DFT results

With HSE06 on r²SCAN+rVV10 geometries, we obtain for a proton bonded to O at the 180° domain wall on (100) in polar orthorhombic (Pca2₁) HfO₂ (with the tetragonal pattern reversed and the polar layers in register, charge +1, defect at (0.25, 0.25, 0.25) of the non-polar parent's cell, 4-fold O site, one defect per 51 Å² of wall, wall moving with oxygen crossing the cation plane) (remark: not checked against measurements) a pristine-wall migration barrier for the same area of wall of 0.097 eV.

With DFT-r2SCAN, we obtain for chlorine trapped by the gold vacancy in cubic purple gold (AuAl₂) in Fm-3m, no. 225 (Cl at a site neighboring 8 Al) a Cl Bader charge of -1.05 e and a chlorine atomic volume V from Bader partitioning of 26.5 Å3.

With HSE06 on r²SCAN geometries, we obtain for an O atom (bonded to 1 In and 2 Zn; 3.16 Å from the defect) at an O vacancy holding one H (charge -1; as H on metal; the missing O was bonded to 1 In and 3 Zn; nearest metals Zn at 1.7 Å, Zn at 1.9 Å, Zn at 2.6 Å, In at 3.1 Å and Ga at 3.3 Å) in non-crystalline InGaZnO₄ (remark: such values missed their lab check; a learned potential made the glass; metals trap two of the electrons, and in HSE06 such forms are almost never as stable as charge +1) a C_Q(¹⁷O) of 5.30 MHz.

With PBEsol on HSE06 geometries, we obtain for a hafnium interstitial in silicon-I (charge +2, spin 1, about C3v symmetry, nucleus: Hf with 10 Si at 2.52 to 2.85 Å, part of the defect and with the most spin) (remark: the ground state is unsure) a local spin population from Voronoi analysis of 0.359 electrons.

Calculations on the vacancy-silicon pair (V_Ga–Si_Ga) in beta-gallia (charge -1, spin 1/2, on the Ga site with 4 O at a mean 1.84 Å and the Ga site with 4 O at a mean 1.84 Å, about Cs symmetry, nucleus: O with 3 Ga at 2.01 to 2.07 Å, with the most spin) with DFT-HSE06 (remark: this charge is never the stable one) yield a ¹⁷O HFC principal value A_ii (lowest in magnitude) of 76.7 MHz, an intermediate-magnitude principal value of the ¹⁷O hyperfine tensor of 77.3 MHz, a ¹⁷O HFC principal value A_ii (greatest in magnitude) of -307 MHz and a core-polarization contribution to the ¹⁷O isotropic hyperfine coupling constant of 110 MHz.

With optB88-vdW//rev-vdW-DF2, we obtain for the surface reaction AlH(N(CH₃)₃)(ads) → AlH(ads) + N(CH₃)₃(ads) on Al₃Ti(110) with Al termination (remark: this method puts whole depositions too far uphill) a reaction energy with each species adsorbed separately of -0.07 eV.

Calculations on the reaction Ru(EtCp)2 → C14H17Ru* + H* (by C-H scission; Ru(EtCp)2 = bis(ethylcyclopentadienyl)ruthenium) on pristine Cu(111) (0.88 nm² surface unit cell) with optB88-vdW//r²SCAN+rVV10 (remark: not checked against measurements) yield a ΔE_rxn (separated reactants → adsorbed products) of -0.62 eV.

Calculations on sulfur on the oxygen site in cubic magnesia (MgO) in Fm-3m, no. 225 (net spin moment: 1 μB for charge +1, 0 μB for charge 0) with DFT-r2SCAN yield a generalised configuration coordinate offset ΔQ between the +1 and 0 charge states of 0.95 amu^½ Å and a maximum ionic displacement between the +1 and 0 charge states of 0.06 Å.

Calculations on gaseous CH2ICF2 with ωB97M-V//ωB97X-D3(BJ) (remark: not checked against measurements) yield an AEA (anion consists of loosely bound fragments) of 3.54 eV.

With ωB97M-V/SMD//B3LYP-D4 with 12 explicit outer waters, we obtain for the aqueous equilibrium [Cd(C6H5N3)(H2O)5]²⁺ ⇌ [Cd(C6H4N3)(H2O)5]⁺ + H⁺ (ligand, in any protonation state: benzotriazole) (remark: this method missed its lab check; the method's mean absolute error on like measurements is 1.6 log units) a −log K_a at 25 °C of 6.5 and a standard Gibbs free energy of reaction at 25 °C of 36.9 kJ mol⁻¹.

With RPBE + Boltzmann transport, we obtain for B2 OsAl (remark: the same calculation in r2SCAN missed its lab check) an electron mean free path λ at 295 K, from the ρλ product and the phonon-limited resistivity of 8.15 nm and a current-weighted electron mean free path at 295 K of 8.64 nm.

With DFT-r2SCAN, we obtain for cubic tantalum metal (Ta) in Im-3m, no. 229 (remark: not checked against measurements) a ballistic conductance per cross-sectional area of the bulk crystal for [10-1] transport at room temperature of 1.70 ×10¹⁵ S/m².

Calculations on an H atom (neighbours In at 1.78 Å (which has 4 O); nearest O at 2.45 and 2.47 Å) at an O vacancy holding one H (charge 0; as H on metal; the missing O was bonded to 2 In and 2 Zn; nearest metals In at 2.0 Å, Zn at 2.0 Å, In at 2.2 Å, Zn at 2.7 Å and Ga at 3.6 Å) in amorphous oxide with a metal composition of In:Ga:Zn = 5:1:6 with DFT-r2SCAN (remark: not checked against measurements; a learned potential made the glass; this form is never the stable one in HSE06) yield an isotropic hyperfine coupling a_iso(¹H) of 69.9 MHz, a smallest-magnitude eigenvalue of the ¹H hyperfine matrix of 68.7 MHz, an A_mid(¹H) (hyperfine principal value of intermediate magnitude) of 69.0 MHz and a strongest principal hyperfine coupling to the hydrogen-1 nucleus of 71.9 MHz.

Calculations on the fluorine-fluorine pair (Fᵢ–Fᵢ) in wurtzite gallium(III) nitride in P6₃mc, no. 186 (net charge -1, electron spin 1/2, roughly Cs local symmetry) with DFT-HSE06 yield a net spin magnetization summed over all F sites of 0.07 electrons, a net spin magnetization summed over all Ga sites of -0.01 electrons and a net spin magnetization summed over all N sites of 0.94 electrons.

With DFT-r2SCAN, we obtain for chlorine trapped by the nickel vacancy in cubic nickel monoaluminide (NiAl) in Pm-3m, no. 221 (remark: not checked against measurements; the small cell strains the interstitial, raising its energy) a log₁₀ c_v for 50% Cl trapping at 100 °C (c_v in vacancies per host atom) of -42.7, a log₁₀ c_v for 50% Cl trapping at 400 °C (c_v in vacancies per host atom) of -23.9 and a log₁₀ c_v for 50% Cl trapping at 800 °C (c_v in vacancies per host atom) of -15.3.

With PBEsol on r²SCAN+rVV10 geometries, we obtain for an unsupported 5-cation-layer (111) slab cleaved from ferroelectric o-ZrO₂ (Pca21) (c-axis polarization, 46 Å² cell, 3 H₂O added to each surface, 1 H⁺ relocated from the positively poled to the negatively poled surface) (remark: not checked against measurements) a surface energy γ (mean of both faces, relative to the crystal and free H2O at 0 K) of -0.08 J/m2, an E_form from bulk monoclinic P21/c and free molecular H₂O at 0 K of 29.0 meV per cation, a bulk energy difference ΔE, parent phase minus monoclinic (P21/c) phase of 52.3 meV per cation and a reaction energy per cell of the bare film taking up H₂O (negative when exothermic) of -7.840 eV.

With one-shot HSE06 on r²SCAN+rVV10 orbitals and geometries, we obtain for an unsupported 6-cation-layer (011) slab cleaved from ferroelectric o-HfO₂ (Pca21) (spontaneous polarization along c, (1×2) supercell, 1 O²⁻/74 Å² shifted from the − face to the + face) (remark: not checked against measurements) a surface energy γ (mean of both faces) of 1.59 J/m2, an energy above the bulk monoclinic (P21/c) polymorph of 687.2 meV per cation, a bulk energy difference ΔE, parent phase minus monoclinic (P21/c) phase of 71.9 meV per cation, a reaction energy per pair of charges placed on the surfaces, relative to the clean slab (negative if favourable) of -1.942 eV and a Δ(E_vac − E_VBM) relative to the bare film (bulk VBM, mean of the two faces) of -0.04 eV.

With ωB97X-D3(BJ), we obtain for gaseous WO(SiH3)Cl3 a magnitude of the dipole moment of 0.80 D.

Calculations on the gas-phase reaction Al(C2H5)2(hfac) → Al(C2H5)(hfac) + C2H5 (hfac: hexafluoroacetylacetonate) with a collision-limit estimate on PBE0-D3(BJ) with Lindemann falloff (remark: not checked against measurements) yield a log k upper limit (base 10, k in s⁻¹) at 300 °C and 100 Pa N₂ of -0.2.

With rev-vdW-DF2//r²SCAN+rVV10, we obtain for pyridine adsorbed on AlN(0001), with NH2 on three in four of the top Al atoms and NH3 on the rest (1.00 nm² cell) (remark: not checked against measurements; the polar slab has an unscreened field) a molecular adsorption energy (negative if bound) of -0.44 eV.

With LAK on r²SCAN geometries, we obtain for germanium (space group Fd-3m) substitutionally doped with arsenic to 8.1×10²⁰ atoms/cm³ (1.85 atomic percent) (regularly spaced neutral dopants, constrained to the pristine r2SCAN cell, no SO coupling, CBM assigned to the L point) (remark: the same calculation in HSE06 missed its lab check; the sampled k-points may miss some valleys) an absorption-edge blueshift for the pristine host with as many added electrons and a uniform compensating background of 0.386 eV, an optical mass m_opt with the donors replaced by host atoms and jellium at the same free-electron count of 0.188 m_0 and a bare plasma energy of the jellium-doped host at the same electron density of 2.44 eV.

Calculations on Ni incorporated at one Si lattice site in the uppermost plane of the Si-terminated (111) facet of C54 TiSi₂ (indices refer to a cell with a < b < c) with rev-vdW-DF2 (remark: this method missed its lab check on pure metals; the clean surface is partly reconstructed) yield a substitutional incorporation energy of Ni from its ferromagnetic elemental solid, with the displaced Si placed in solid Si of 0.84 eV and an energy of segregation from the corresponding site 4.4 Å deep to this site (negative if favorable) of 0.16 eV.

Calculations on the band of the antisymmetric deformation of CH3 bonded to C (12 modes per cell) at the reacting site after the step O-H* + Mo(NtBu)2(NMe2)2 → O-Mo(NtBu)2(NMe2)* + HNMe2 on α-cristobalite SiO₂(101) with a single-silanol density of 4.9 nm⁻² (1.6 nm² supercell) with DFT-PBEsol (remark: not checked against measurements; the product may have lower forms) yield an IR intensity per cell with the field normal to the surface of 16 km/mol.

With ωB97M-V/SMD//B3LYP-D4 with 12 explicit outer waters, we obtain for [Bi(C₂H₃N₃)(H₂O)₇]3+ = [Bi(C₂H₃N₃)(OH)(H₂O)₆]2+ + H+ (aqueous) (ligand, in any protonation state: 1,2,4-triazole) (remark: this method missed its lab check; the method's mean absolute error on like measurements is 1.6 log units) a −log K_a at 25 °C of 0.9 and a standard Gibbs free energy of reaction at 25 °C of 5.1 kJ mol⁻¹.

Calculations on an O atom (bonded to 3 In and 1 Ga; 3.05 Å from the defect) at an O vacancy holding one H (charge -1; as H on metal; the missing O was bonded to 1 In, 1 Ga and 2 Zn; nearest metals In at 1.8 Å, Zn at 2.0 Å, Zn at 2.3 Å, Ga at 2.7 Å and Ga at 3.5 Å) in amorphous oxide with a metal composition of In:Ga:Zn = 2:1:1 with LAK on r²SCAN geometries (remark: such values missed their lab check; a learned potential made the glass; it may ionize in a larger cell; metals trap two of the electrons, and in HSE06 such forms are almost never as stable as charge +1) yield a C_Q(¹⁷O) of -2.65 MHz.

Calculations on the reaction Mo((CH3)3CN)* → Mo(CH3C(CH2)(CH3)N)* + H* on Mo(321) with r²SCAN+rVV10//rev-vdW-DF2 (remark: the same calculation in rev-vdW-DF2 missed its lab check) yield an activation energy from the adsorbed reactant of 0.78 eV.

Calculations on the aqueous conversion of [In(C3H3O4)(H2O)5]²⁺ (octahedral, singlet, ligand bound by 1 carboxyl O, protonated at carboxyl O) to [In(C3H3O4)(H2O)5]²⁺ (pentagonal bipyramidal, singlet, ligand bound by 2 carboxyl O, protonated at carboxyl O) (ligand, in any protonation state: malonate) with LC-ωPBE-D3(BJ)/SMD//B3LYP-D4 with no outer waters (remark: not checked against measurements) yield a ΔG°(25 °C) of 12.9 kJ mol⁻¹.

Calculations on an O atom (neighbours Ga at 1.94 Å (which has 4 O), In at 2.07 Å (5 O), In at 2.24 Å (5 O), In at 2.39 Å (6 O); 2.27 Å from the defect) at an O vacancy holding one H (charge +1; as H on metal; the missing O was bonded to 2 In and 1 Ga; nearest metals Ga at 1.6 Å, In at 2.2 Å, In at 2.6 Å, In at 3.2 Å and In at 3.6 Å) in amorphous In-Ga-Zn oxide (In:Ga:Zn = 3:1:1) with LAK ΔSCF on r²SCAN geometries (remark: not checked against measurements; a learned potential made the glass; without the cell's charged background, about 0.2 eV higher per unit of positive charge) yield an E_B(O 1s) − ⟨E_B(O 1s, defect-free film)⟩ of 0.81 eV.

With r²SCAN+rVV10//rev-vdW-DF2, we obtain for the ALD surface step CH₃OH* + Cl* → CH₃O* + HCl* on Rh(111) with 6.0 nm⁻² of preadsorbed Cl (1.01 nm² surface supercell) (remark: not checked against measurements; the slab's lower magnetic state isn't used) a reaction energy with each species adsorbed separately of 1.19 eV.

With LAK on r²SCAN geometries, we obtain for a Zn atom (bonded to 6 O; to 5 O without the defect; 3.66 Å from the defect) at an O vacancy (charge 0; the missing O was bonded to 1 In and 2 Ga; nearest metals Ga at 1.2 Å, In at 1.9 Å, Ga at 2.1 Å, Ga at 3.3 Å and Zn at 3.4 Å) in amorphous oxide with a metal composition of In:Ga:Zn = 2:1:2 (remark: such values missed their lab check; a learned potential made the glass; it may ionize in a larger cell) a C_Q(⁶⁷Zn) of 17.7 MHz.

Calculations on Rh(C₂H₄)₂(ads) → Rh(C₂H₄)(ads) + C₂H₄(ads) on mixed-terminated (Al/Rh) RhAl(110) with rev-vdW-DF2 (remark: this method puts whole depositions too far uphill) yield a reaction energy with each species adsorbed separately of 0.02 eV.

Calculations on the silicon-silicon pair (Si_In–Si_In) in bixbyite indium sesquioxide in Ia-3, no. 206 (charge +2, on the In site with 6 O at 2.13 to 2.23 Å, atom: Si with 4 O at 1.66 to 1.69 Å, part of the defect) with r²SCAN ΔSCF (remark: such values missed their lab check; the frozen core may make Si's shifts 10 to 20% too large) yield a Si 2p binding energy minus that of silicon substituting for indium in charge state +1 of -0.26 eV, a Si 2p initial-state CLS vs. Si_In (q = +1) of -0.58 eV and a final-state component of the Si 2p CLS (vs. Si_In with q = +1) of 0.32 eV.